Crystal & Case & Theory & Remark & Result \\
\hline
amorphous oxide with a metal composition of In:Ga:Zn = 1:1:2 & O atom (neighbours Ga at 1.82 Å (which has 4 O), Ga at 1.86 Å (4 O), Zn at 2.03 Å (4 O)), non-defective cell, melt-quench realization 5, spectrum broadened by 1 eV, photon energies calibrated using the experimental ZnO peak & r²SCAN with a full core hole & not checked against measurements; a learned potential made the glass & absolute height of the 1st of 2 peaks in the oxygen K-edge absorption spectrum 1.34 Mb; σ$_{peak}$ (O K-edge, 2nd of 2 peaks) 0.42 Mb \\
amorphous InGaZnO$_{4}$ & O atom (bonded to 2 Ga and 1 Zn; 2.76 Å from the defect) at an O vacancy holding one H (charge -1; as H on metal; the missing O was bonded to 2 Ga and 1 Zn; nearest metals Ga at 1.5 Å, Ga at 1.5 Å, Zn at 2.0 Å, Zn at 3.8 Å and In at 3.8 Å) & LAK on r²SCAN geometries & such values missed their lab check; a learned potential made the glass; metals trap two of the electrons, and in HSE06 such forms are almost never as stable as charge +1 & C_Q (e²qQ/h) of ¹⁷O 5.06 MHz \\
CH$_{3}$CH(CH$_{3}$)OH on the (0001) surface of ruthenium precovered with 2.9 PF$_{3}$ species per nm² & lateral cell area: 1.02 nm² & r²SCAN+rVV10//rev-vdW-DF2 & the same calculation in rev-vdW-DF2 missed its lab check on clean surfaces & adsorption energy (negative values indicate binding) -1.24 eV; adsorption energy penalty vs. the clean surface (positive = weaker binding) -0.13 eV \\
polar orthorhombic (Pca21) Hf0.5Zr0.5O2 with Mg on 3.12% of the cation sites and Ta on 6.25% of the cation sites & stress-free, one quasi-random Zr15Hf14Ta2MgO64 cell, uniform polarization reversal with oxygen crossing the cation planes, through Pbcm & r²SCAN+rVV10 & not checked against measurements & energy barrier for polarization reversal 144.3 meV per formula unit; energy offset of the reversed-polarization state from the starting state, without dopant migration -1.3 meV per formula unit; P$_{s}$ = ΔP/2 along the c axis 68.1 μC/cm² \\